DFT results

| Formula | Symmetry | System | Theory | Remark | Isotropic part of the ¹¹⁵In hyperfine interaction [MHz] | Anisotropic ¹¹⁵In hyperfine interaction constant b (A∥ = a + 2b) [MHz] |
|---|---|---|---|---|---|---|
| bixbyite In2O3 | Ia-3 | Ge on In's site next to interstitial F, charge +1, spin 1/2, on the In site with 6 O at a mean 2.18 Å, about C1 symmetry, nucleus: In with 6 O at 2.12 to 2.28 Å, 3.55 Å from the atom with the most spin | r²SCAN on HSE06 geometries | a lower, rearranged state exists; the isotropic part lacks core polarization | -17.5 | -0.76 |